ScAl [Pm-3m], interstitial O next to a vacancy of Al | DFT (PBEsol) (remark: not checked against measurements) | relative formation energy of O (most stable site = 0) under extreme Sc-rich conditions, at which a native defect forms at no energy cost: 0.02 eV | relative formation energy of O (most stable site = 0) under extreme Al-rich conditions, at which a native defect forms at no energy cost: 0.98 eV | relative formation energy of O (most stable site = 0) at chemical potentials midway between the two limits: 0.50 eV
Al3Ti [I4/mmm], O at an interstitial site adjacent to an Al-site vacancy, vacancy on the 2b Al site, in a hole beside the vacant site, D022 structure | DFT (PBEsol) (remark: not checked against measurements) | relative formation energy of O (most stable site = 0) under extreme Al-rich conditions, at which a native defect forms at no energy cost: 1.74 eV | relative formation energy of O (most stable site = 0) under extreme Ti-rich conditions, at which a native defect forms at no energy cost: 0.77 eV | relative formation energy of O (most stable site = 0) at chemical potentials midway between the two limits: 1.08 eV
Pd2Al3 [P-3m1], off-center O_Pd | RPBE (remark: not checked against measurements; a lower pair with a displaced host atom isn't counted) | relative formation energy of O (most stable site = 0) under extreme Pd-rich conditions, at which a native defect forms at no energy cost: 0.39 eV
PtAl2 [Fm-3m], O at an interstitial site adjacent to an Al-site vacancy | RPBE (remark: not checked against measurements; a lower pair with a displaced host atom isn't counted; a host atom left its site as it relaxed; only metastable, as the same atoms are lower as a pair) | relative formation energy of O (most stable site = 0) under extreme Pt-rich conditions, at which a native defect forms at no energy cost: 1.88 eV | relative formation energy of O (most stable site = 0) under extreme Al-rich conditions, at which a native defect forms at no energy cost: 3.55 eV | relative formation energy of O (most stable site = 0) at chemical potentials midway between the two limits: 2.49 eV